DFT results

HSE06 run on sodium copper oxide Na2Cu3O4 [C2/m, no. 12] finished: calculated min. direct gap = 2.83 eV
HSE06 run on fluorite americium(IV) oxide finished: calculated min. direct gap = 1.36 eV